Calculations on rhombohedral ordered Mg0.5Cd0.5Te in No. 160 with HSE06+D3 yield a V/N of 32.9 A^3/atom.